DFT results

According to r²SCAN, the Sc-Ni-Pd compound Sc<sub>6</sub>Ni<sub>2</sub>Pd (Immm) has a volume of 19.2 Å³ per atom.